DFT results

At the DFT-PBEsol level, Li2ZnAl2O5 (No. 4) shows a cell volume per atom of 10.4 Å^3/atom.